Calculated properties

crystal; space group; system; method; remark; result
W3Al; P4/mmm; in the Nb3Al lattice; LDA; -; "density of states within about 0.2 eV of the Fermi level 0.921 states/eV per atom; mean Fermi velocity 3.218 10⁵ m/s"
perovskite-type LaRh3B; -; -; PBEsol; -; "density of states within about 0.2 eV of the Fermi level 0.725 states/eV per atom; shear modulus (Hill average) 71.92 GPa; Young's modulus (Hill average) 191.2 GPa; elastic constant C11 326.7 GPa; elastic constant C12 116.3 GPa; elastic constant C44 55.51 GPa"
VRh3; Pm-3m; -1.6% (001) biaxial strain; HSE06; doubtful: the average over energy may be far from the value at the Fermi level itself, and can even change the other way; density of states within about 0.2 eV of the Fermi level 0.350 states/eV per atom
Al2Ir; I4_1/amd; -; SG4; -; density of states within about 0.2 eV of the Fermi level 0.390 states/eV per atom